Calculated properties

With RPBE on r²SCAN geometries, we obtain for La in solid solution in AlNi (Pm3̄m) (chemical potentials bounded by the elemental phases or spontaneous vacancy formation, competing compounds not considered) (remark: the same calculation in r2SCAN missed its lab check; this route is in doubt) an equilibrium activation energy of diffusion by Al vacancies, from its most stable site (Ni-rich) of 1.82 eV and an equilibrium activation energy of diffusion by Al vacancies, from its most stable site (Al-rich) of 2.87 eV.

With hybrid DFT (HSE06), we obtain for Ga on Zr's site next to a vacancy of O in monoclinic ZrO2 (P21/c) (charge 0, spin 1/2, on the O site with 3 Zr at a mean 2.09 Å, about C1 symmetry, nucleus: Ga with 5 O at 1.91 to 2.10 Å, part of the defect, 4.29 Å from the atom with the most spin) (remark: this charge is never the stable one; the isotropic part lacks core polarization) an isotropic ⁶⁹Ga hyperfine coupling a of 403 MHz and an axial ⁶⁹Ga hyperfine coupling b (A∥ = a + 2b) of 10.9 MHz.

Calculations on the point defect Ni_Ti in anatase (O₂Ti) (charge +1, spin 1/2, about Cs symmetry, nucleus: Ni with 6 O at 1.84 to 1.88 Å, part of the defect, 1.84 Å from the atom with the most spin) with PBEsol on HSE06 geometries (remark: not checked against measurements; a lower, rearranged state exists) yield a quadrupole coupling eQVzz/h of ⁶¹Ni of -14.3 MHz.

With HSE06-D3//r²SCAN+rVV10, we obtain for SiF₄ adsorbed on GaN(0001) with NH₂ on 3/4 of the top Ga atoms and NH₃ on the remaining 1/4 (molecular adsorption, coverage 0.95 nm⁻²) (remark: not checked against measurements; the slab has an unscreened polarization field) an adsorption energy (negative if bound) of -0.30 eV.

With PBEsol on HSE06 geometries, we obtain for the point defect Y_Hf in ordered Hf₀.₅Zr₀.₅O₂ (Pc) (polar orthorhombic phase, Hf and Zr in alternate (001) planes, charge 0, spin 1/2, about C1 symmetry, nucleus: Y with 7 O at 2.15 to 2.43 Å, part of the defect, 4.66 Å from the atom with the most spin) (remark: a lower, rearranged state exists; the defect's images may have set the spin's place) a net spin on the atom (in its Voronoi cell) of 0.003 electrons.

Calculations on magnesium atoms randomly occupying iridium lattice sites in Ir (Fm3̄m) (2.9 defects per 100 lattice sites) with r²SCAN on PBEsol geometries yield a density of states at the Fermi level of 0.84 states/(eV atom).

With G0W0@ωB97X-D3(BJ)//ωB97X-D3(BJ), we obtain for gaseous Zn(NEtMe) (name: (ethylmethylamido)zinc) (remark: not checked against measurements) a binding energy of occupied level 1 (counted from the highest, with levels of like energy grouped) of 7.6 eV, a binding energy of occupied level 2 (counted from the highest, with levels of like energy grouped) of 7.8 eV, a binding energy of occupied level 3 (counted from the highest, with levels of like energy grouped) of 7.8 eV, a binding energy of occupied level 4 (counted from the highest, with levels of like energy grouped) of 11.0 eV, a binding energy of occupied level 5 (counted from the highest, with levels of like energy grouped) of 11.5 eV and a binding energy of occupied level 6 (counted from the highest, with levels of like energy grouped) of 12.4 eV.

With HSE06 ΔSCF on r²SCAN+rVV10 geometries, we obtain for a C atom (in C2H5S; bonded to 3 H and C) of reacted EtSH (split into C2H5S (on Al) and H (on O)) on bare amorphous Al2O3 (coverage 0.90 per nm²) (remark: not checked against measurements; one small patch, and a learned potential made the glass; other products may be lower) a core-level C 1s binding-energy shift (relative to C bonded to 3 H and C in gaseous EtSH) of -1.13 eV.